{"compound": "zinc-blende GeSi", "space_group": "F-43m", "system": "Zn on Si's site", "method": "the study of a defect (r2SCAN, against HSE06's band edges)", "mid-gap defect formation energy in the most favourable chemical-potential limit [eV]": 1.18}
{"compound": "Li8TaNb7O24", "space_group": "R3", "system": "Zr on Ta's site", "method": "the study of a defect (r2SCAN, against HSE06's band edges, with one trapped carrier's self-interaction removed)", "mid-gap defect formation energy in the most favourable chemical-potential limit [eV]": 0.60}
{"compound": "moganite (silica)", "system": "Be at an interstitial site", "method": "the study of a defect (r2SCAN, against HSE06's band edges)", "mid-gap defect formation energy in the most favourable chemical-potential limit [eV]": 1.84, "interstitial formation energy at mid-gap (elemental reference) [eV]": 0.36}
{"compound": "Cd5SeS4", "space_group": "R3m", "system": "Ge on S's site", "method": "the study of a defect (r2SCAN+rVV10, against HSE06's band edges)", "mid-gap defect formation energy in the most favourable chemical-potential limit [eV]": 2.45}
{"compound": "chalcopyrite silver indium sulfide", "space_group": "I-42d", "system": "substitutional vanadium on the Ag site", "method": "the study of a defect (r2SCAN, against HSE06's band edges)", "mid-gap defect formation energy in the most favourable chemical-potential limit [eV]": 1.17}
{"compound": "BaZn2O3", "space_group": "Cmc2_1", "system": "H at an interstitial site", "method": "the study of a defect (r2SCAN, against HSE06's band edges)", "mid-gap defect formation energy in the most favourable chemical-potential limit [eV]": 0.39}
{"compound": "10H-silicon carbide", "space_group": "P3m1", "system": "Al at an interstitial site", "method": "the study of a defect (r2SCAN, against HSE06's band edges)", "mid-gap defect formation energy in the most favourable chemical-potential limit [eV]": 5.46, "interstitial formation energy at mid-gap (elemental reference) [eV]": 5.46}
{"compound": "clinoenstatite (magnesium metasilicate)", "system": "Na at an interstitial site", "method": "the study of a defect (r2SCAN, against HSE06's band edges, with one trapped carrier's self-interaction removed)", "mid-gap defect formation energy in the most favourable chemical-potential limit [eV]": 1.04, "sodium interstitial defect formation energy relative to the pure element, with the Fermi level at midgap [eV]": 0.18}
{"compound": "bismutocolumbite (bismuth niobate)", "system": "substitutional Ge on the Bi site", "method": "the study of a defect (r2SCAN, against HSE06's band edges)", "mid-gap defect formation energy in the most favourable chemical-potential limit [eV]": 1.45}
{"compound": "Sr3Ga3SbSi2O14", "space_group": "P321", "system": "interstitial Mg", "method": "the study of a defect (r2SCAN, against HSE06's band edges, with one trapped carrier's self-interaction removed)", "mid-gap defect formation energy in the most favourable chemical-potential limit [eV]": 1.64, "interstitial formation energy at mid-gap (elemental reference) [eV]": -1.74}
{"compound": "Ga7Te10", "space_group": "R32", "system": "Sn on Te's site", "method": "the study of a defect (r2SCAN+rVV10, against HSE06's band edges)", "mid-gap defect formation energy in the most favourable chemical-potential limit [eV]": 0.94}
{"compound": "AgP15", "space_group": "P-1", "system": "substitutional C on the P site", "method": "the study of a defect (r2SCAN+rVV10, against HSE06's band edges)", "mid-gap defect formation energy in the most favourable chemical-potential limit [eV]": 1.96}
{"compound": "Ga3AlO6", "space_group": "P-1", "system": "Cu at an interstitial site", "method": "the study of a defect (r2SCAN, against HSE06's band edges)", "mid-gap defect formation energy in the most favourable chemical-potential limit [eV]": 2.25, "interstitial formation energy at mid-gap (elemental reference) [eV]": 2.25}
{"compound": "Ba5Sc6O14", "space_group": "Cmc21", "system": "Sn on Sc's site", "method": "the study of a defect (r2SCAN, against HSE06's band edges)", "mid-gap defect formation energy in the most favourable chemical-potential limit [eV]": 0.16}
{"compound": "SnPOF7", "space_group": "Pbca", "system": "substitutional Pb on the Sn site", "method": "the study of a defect (r2SCAN+rVV10, against HSE06's band edges, with one trapped carrier's self-interaction removed)", "mid-gap defect formation energy in the most favourable chemical-potential limit [eV]": 2.72}
{"compound": "Mg3HgS4", "space_group": "P-43m", "system": "Cu at an interstitial site", "method": "the study of a defect (r2SCAN, against HSE06's band edges)", "mid-gap defect formation energy in the most favourable chemical-potential limit [eV]": 0.31, "interstitial formation energy at mid-gap (elemental reference) [eV]": 0.18}